Computed values

Formula & Symmetry & Case & measured & Functional & Result \\
\hline
CsMgBi & P63/mmc & - & - & r²SCAN+rVV10 & enthalpy of formation -0.51 eV per atom \\
KO₆Ru₂Ti & #63 & - & - & DFT (r2SCAN) & theoretical density 4.41 g/cm³; formation energy with respect to competing phases 82 meV/atom; cohesive energy of the solid 5.38 eV per atom; D(E_F) 0.28 per eV per atom \\
Al₃Ge₃NNa₄O₁₄ & #81 & - & - & DFT (r2SCAN) & net spin moment 0.00 μ_B/atom \\
ordered AlSb₀.₅As₀.₅ & #122 & - & - & r²SCAN+rVV10 & mean atomic volume 25.8 Å^3/atom \\
(211)-oriented Ga₂IrNi surface & #225 & non-spin-polarized & - & r²SCAN+rVV10 & work function 4.82 eV \\
Bi₃F₁₁In₂O₂ & #62 & - & - & hybrid DFT (HSE06) & computed E_g (direct) 3.90 eV; computed SOC-corrected band gap 3.69 eV \\
(010)-oriented Cu₇La₁₀O₂₂ surface & #65 & - & - & r²SCAN+U+rVV10 & IP 6.27 eV \\
Ga₅Hf₁₅Sn₄ & #63 & - & - & DFT (r2SCAN) & enthalpy of formation -0.48 eV per atom \\
C₃UZr₂ & #164 & - & - & DFT (r2SCAN) & modulus of elasticity in shear 132 GPa; modulus of elasticity 326 GPa \\
Li2Ba2AgAsTe2 & P63mc & - & - & r²SCAN+rVV10 & mean atomic volume 29.2 Å^3/atom \\
GeS₂ & #72 & - & GeS2 (orthorhombic, Fdd2): density 2.94 g/cm³ (287 K) & HSE06+D3 & computed E_g (direct) 3.28 eV; theoretical density 3.06 g/cm³; formation energy with respect to competing phases 40 meV/atom \\
As₂Mg₄O & #148 & - & - & hybrid DFT (HSE06) & computed energy band gap 1.44 eV \\